DFT results

sulvanite Cu3TaS4, S-site Sb (Sb_S), 1-in-16 replacement; PBE (remark: doubtful: the moment doesn't fit the electron count, so bands are partly filled on this k-mesh); total magnetic moment per cell: 0.531 Bohr magnetons; largest atomic spin magnetic moment: 0.062 Bohr magnetons
WMoSTe3 [P3m1], Sb substituting for Te (site 1 of 3), 8.33% Sb; HSE06 (remark: doubtful); total magnetic moment per cell: 0.000 Bohr magnetons; largest atomic spin magnetic moment: 0.000 Bohr magnetons
Mg6S4SeTe [P3m1, trigonal], S-site Cl (Cl_S) (site 2 of 4), 1-in-16 replacement; HSE06 (remark: doubtful: a missing or small moment may come from starting with too little spin, or none); total magnetic moment per cell: 0.000 Bohr magnetons; largest atomic spin magnetic moment: 0.000 Bohr magnetons
LuVS4 [I41/amd], Mo substituting for V, 1 in 6; r2SCAN; total magnetic moment per cell: 0.926 Bohr magnetons; largest atomic spin magnetic moment: 0.475 Bohr magnetons
In2GaAlO6 [P-6m2, hexagonal], In-site Pb (Pb_In), 1-in-6 replacement; PBEsol (remark: doubtful: the moment doesn't fit the electron count, so bands are partly filled on this k-mesh); total magnetic moment per cell: 0.680 Bohr magnetons; largest atomic spin magnetic moment: 0.111 Bohr magnetons
Cd2AsBr [P3m1, trigonal], Cd-site Sb (Sb_Cd) (4-fold site), 1-in-18 replacement; r2SCAN (remark: doubtful: the moment doesn't fit the electron count, so bands are partly filled on this k-mesh); total magnetic moment per cell: 2 Bohr magnetons; largest atomic spin magnetic moment: 0.454 Bohr magnetons
vacancy-ordered double perovskite Rb2TiCl6 [Fm-3m], W substituting for Ti, 1 in 4; r2SCAN; total magnetic moment per cell: 2 Bohr magnetons; largest atomic spin magnetic moment: 1.696 Bohr magnetons
ordered In0.5Ga0.5Se [P-6m2, hexagonal], Ga-site Mg (Mg_Ga), 1-in-8 replacement; PBE+D3(BJ) (remark: doubtful); total magnetic moment per cell: 0.220 Bohr magnetons; largest atomic spin magnetic moment: 0.018 Bohr magnetons
hexagonal La2O3 [P-3m1], Ce substituting for La, 1 in 12; AM05+U; total magnetic moment per cell: 1 Bohr magnetons; largest atomic spin magnetic moment: 0.980 Bohr magnetons
delafossite AgInO2 [R-3m], neutral Ag-on-In antisite, 28-atom cell; PBE+D4; total magnetic moment per cell: 2 Bohr magnetons; largest atomic spin magnetic moment: 0.598 Bohr magnetons
Hf2SnSiO8 [I-4m2, tetragonal], neutral Sn vacancy (V_Sn), simulation box of 48 atoms; r2SCAN; total magnetic moment per cell: 4 Bohr magnetons; largest atomic spin magnetic moment: 0.734 Bohr magnetons
GeSi2O6 [C2, monoclinic], neutral Ge vacancy (V_Ge), simulation box of 36 atoms; PBEsol; total magnetic moment per cell: 4 Bohr magnetons; largest atomic spin magnetic moment: 0.671 Bohr magnetons